Simulation summary

1. TlTeF5 (space group Pnma, #62): r²SCAN+rVV10 rms displacement along one axis at 298 K (Tl) 0.162 Å, rms displacement along one axis at 298 K (Te) 0.140 Å, rms displacement along one axis at 298 K (F) 0.188 Å
2. Al4BaO7 (space group C2/c, #15): r2SCAN rms displacement along one axis at 298 K (Ba) 0.091 Å, rms displacement along one axis at 298 K (Al) 0.070 Å, rms displacement along one axis at 298 K (O) 0.090 Å
3. Ba2V2O7 (space group P-1): r2SCAN rms displacement along one axis at 298 K (Ba) 0.106 Å, rms displacement along one axis at 298 K (V) 0.092 Å, rms displacement along one axis at 298 K (O) 0.121 Å
4. L10 PdMn: r2SCAN rms displacement along one axis at 298 K (Mn) 0.075 Å, rms displacement along one axis at 298 K (Pd) 0.071 Å